{"formula": "cubic YbHg (110)/tetragonal Cu2ZnGeS4 (110) interface, fit 2", "xc": "r2SCAN+rVV10", "remark": "this method failed a lab check: work of separation", "work of separation W_sep [J/m²]": 1.57}
{"formula": "cubic SrF2 (110)/tetragonal SnO2 (110) heterointerface, fit 2", "xc": "r2SCAN+rVV10 with HSE06 band edges", "valence band discontinuity ΔEv (positive if higher in SrF2) [eV]": -1.95, "conduction band discontinuity ΔEc (positive if higher in SrF2) [eV]": 4.27}
{"formula": "R-3c Al2O3(01-12) on I41/amd NbBO4(110)", "xc": "r2SCAN+rVV10 with HSE06 band edges", "valence band discontinuity ΔEv (positive if higher in Al2O3) [eV]": -0.347, "conduction band discontinuity ΔEc (positive if higher in Al2O3) [eV]": 3.55}
{"formula": "C5V6", "sg": "P3112", "xc": "r2SCAN", "exothermicity of the reaction with Mg(s) [eV per Mg atom]": 0.00, "first-step mass gain due to Mg uptake [%]": 0.0}
{"formula": "bcc W (110)/M-LiTa3O8 (110)", "xc": "r2SCAN+rVV10 with HSE06 band edges", "remark": "this method failed a lab check: a barrier's change between two metals on one substrate", "electron injection barrier [eV]": 0.595, "hole injection barrier [eV]": 4.31}
{"formula": "hexagonal MgTe (11-20)/kesterite Cu2ZnSnS4 (001) interface", "xc": "r2SCAN+rVV10", "work of separation W_sep [J/m²]": 0.695, "minimum interfacial distance [Å]": 2.38, "interfacial dipole energy [eV]": 1.22}
{"formula": "Fm-3m PtIn2(111) on P63/mmc BN(0001)", "xc": "r2SCAN+rVV10", "minimum interfacial distance [Å]": 3.30, "interfacial dipole energy [eV]": 0.723}
{"formula": "monoclinic Cu2GeSe3 (010)/tetragonal InGaP2 (100) [zincblende (110)] interface", "xc": "r2SCAN+rVV10", "work of separation W_sep [J/m²]": 1.52, "minimum interfacial distance [Å]": 2.22, "interfacial dipole energy [eV]": 0.225}
{"formula": "R-3c Cr2O3(10-11) on R-3m KNdTe2(10-14)", "xc": "r2SCAN+rVV10 with HSE06 band edges", "remark": "4f levels left out", "valence band discontinuity ΔEv (positive if higher in Cr2O3) [eV]": -2.18, "conduction band discontinuity ΔEc (positive if higher in Cr2O3) [eV]": 0.774}
{"formula": "cubic PbSe (111)/α-Cr2O3 (0001) heterointerface", "xc": "r2SCAN+rVV10 with HSE06 band edges", "valence band discontinuity ΔEv (positive if higher in PbSe) [eV]": 2.96, "conduction band discontinuity ΔEc (positive if higher in PbSe) [eV]": -1.28}
{"formula": "Fm-3m Cu(100) on I-42d AgInTe2(110)", "xc": "r2SCAN+rVV10", "remark": "this method failed a lab check: work of separation", "work of separation W_sep [J/m²]": 1.44}
{"formula": "cubic RbBr (100)/tetragonal SnO2 (100) interface", "xc": "r2SCAN+rVV10", "work of separation W_sep [J/m²]": 0.448, "minimum interfacial distance [Å]": 2.69, "interfacial dipole energy [eV]": -2.48}
{"formula": "rhombohedral NaErS2 (0001)/β-Lu2Si2O7 (110) heterointerface", "xc": "r2SCAN+rVV10 with HSE06 band edges", "remark": "4f levels left out", "valence band discontinuity ΔEv (positive if higher in NaErS2) [eV]": 2.65, "conduction band discontinuity ΔEc (positive if higher in NaErS2) [eV]": -0.937}
{"formula": "fcc Pd (111)/orthorhombic Al2TiO5 (010) interface", "xc": "r2SCAN+rVV10", "remark": "this method failed a lab check: work of separation", "work of separation W_sep [J/m²]": 1.08}
{"formula": "paraelectric BaAl2O4 (0001)/hexagonal MoTe2 (0001) heterointerface", "xc": "r2SCAN+rVV10 with HSE06 band edges", "valence band discontinuity ΔEv (positive if higher in BaAl2O4) [eV]": -1.82, "conduction band discontinuity ΔEc (positive if higher in BaAl2O4) [eV]": 2.61}
{"formula": "P63/mmc Sr(0001) on R-3m Bi4Te3(10-14)", "xc": "r2SCAN+rVV10", "minimum interfacial distance [Å]": 3.18, "interfacial dipole energy [eV]": -1.57}